{"compound": "cobalt disilicide", "space_group": "Fm-3m", "system": "fluorite-type structure, in shear on (111) along [11-2], other stresses relaxed", "method": "r2SCAN", "remark": "past the first instability in r2SCAN", "minimum eigenvalue of the acoustic tensor at 21% shear strain [GPa]": -4.4, "minimum eigenvalue of the acoustic tensor at 24.5% shear strain [GPa]": -0.8, "minimum eigenvalue of the acoustic tensor at 28% shear strain [GPa]": -3.4}
{"compound": "amorphous Ga-Zn oxide (Ga:Zn = 1:5)", "system": "Ga atom (bonded to 4 O; 3.02 Å from the defect) at interstitial H (charge -1; as a hydroxyl; nearest metals Zn at 2.5 Å, Zn at 2.5 Å, Zn at 2.8 Å, Zn at 2.9 Å and Ga at 3.0 Å)", "method": "LAK on r2SCAN geometries", "remark": "such values missed their lab check; a learned potential made the glass; metals trap two of the electrons, and in HSE06 such forms are almost never as stable as charge +1; includes a lasting rearrangement of the glass", "NQCC C_Q for Ga-71 [MHz]": 17.6}
{"compound": "sinoite (disilicon dinitride oxide)", "system": "vacancy-H pair (Va_{O}–H_{i}), charge +1, atom: N with 3 Si at 1.69 to 1.75 Å, 2.6 Å from the defect", "method": "HSE06 ΔSCF on r2SCAN geometries", "remark": "such values missed their lab check; the H fills the vacancy", "change in nitrogen 1s binding energy from its perfect-crystal value [eV]": 0.98}
{"compound": "diffusion of the interstitial F along the Σ11 (113)[1-10] symmetric tilt grain boundary in L12 Al3Sc", "method": "r2SCAN", "remark": "not checked against measurements", "segregation energy referenced to the identical defect in bulk Al3Sc (negative values favor segregation) [eV]": -1.32}
{"compound": "rutile SnO2(110) hydroxylated to 4.7 terminal OH and 4.7 bridging OH per nm²", "system": "surface O atom (bonded to 2 Sn, and to Ga of the adsorbate; 0.7 Å below the adsorbate-free surface's top heavy atom) beside the adsorbed product of the step O-H* + GaEt3 → O-GaEt2* + C2H6, coverage 0.78 per nm²", "method": "r2SCAN on r2SCAN+rVV10 geometries", "remark": "the product may have lower forms", "ground-state Bader charge of O [e]": -1.28, "Bader charge on core-ionised O, counting the hole's positive charge [e]": -0.79}
{"compound": "adsorbate-free Rh(111)", "system": "band of the Mo-F stretch of F bonded to Mo (one mode per cell) at the reacting site after the step MoF6 → MoF5* + F*, 1.0 nm² cell", "method": "r2SCAN+rVV10", "remark": "not checked against measurements; the product may have lower forms", "infrared band strength per cell for out-of-plane polarisation [km/mol]": 66}
{"compound": "Zr(C2H5)Cl3* → Zr(C2H4)Cl3* + H* over the clean Al-terminated D023-ZrAl3(110) surface", "method": "optB88-vdW//rev-vdW-DF2", "remark": "the same calculation in rev-vdW-DF2 missed its lab check; the barrier may be too low, as DFT didn't follow the whole path", "activation energy from the adsorbed reactant [eV]": 0.68}
{"compound": "tungsten carbide", "space_group": "P-6m2", "system": "WC-type structure, under a constant hydrostatic pressure of 8 GPa, in tension along [2-1-10], other stresses relaxed, stress and strain counted from the hydrostatic state", "method": "r2SCAN", "transverse strain along [0001] at 1% tensile strain [%]": -0.1, "transverse strain along [0001] at 2.5% tensile strain [%]": -0.3, "transverse strain along [0001] at 5% tensile strain [%]": -0.6, "transverse strain along [0001] at 7.5% tensile strain [%]": -0.9, "transverse strain along [0001] at 10% tensile strain [%]": -1.2, "transverse strain along [0001] at 12.5% tensile strain [%]": -1.5}
{"compound": "amorphous In-Zn oxide (In:Zn = 1:1)", "system": "O atom (bonded to 2 In and 2 Zn at 1.98 to 2.20 Å), defect-free, quenched sample 6", "method": "HSE06 on r2SCAN geometries", "remark": "such values missed their lab check; a learned potential made the glass", "nuclear quadrupole coupling constant C_Q of ¹⁷O [MHz]": 3.86}
{"compound": "alpha-alumina", "system": "S substituting for O", "method": "HSE06", "remark": "the host's gap may be too narrow", "(0/+4) thermodynamic transition level above the valence band edge [eV]": 2.04, "(0/+4) thermodynamic transition level below the conduction band edge [eV]": 6.08}
{"compound": "splitting of adsorbed CH into C and H adatoms on Si/Ti-terminated Ti5Si3(0001)", "method": "harmonic transition-state theory on RPBE//rev-vdW-DF2", "remark": "the program warned about an electronic state; an adsorbed atom has sunk below the surface", "log10 of the reverse reaction rate per site in s⁻¹ at unit coverages and 300 °C": -19.4}
{"compound": "C on O's site with added H near the interface of amorphous Al2O3 on amorphous InGaZnO4", "system": "2.8 Å into the amorphous InGaZnO4 from interface 1", "method": "TASK", "remark": "one site in one model; shallow levels aren't counted; the passivant doesn't stay bonded at the defect; includes a wider rearrangement of the stack; its depth differs with its charge", "stable defect charge at E_F − E_V = 0, with E_V that of a-InGaZnO4 [e]": 7, "q(E_F = E_CBM), a-InGaZnO4 [e]": 3}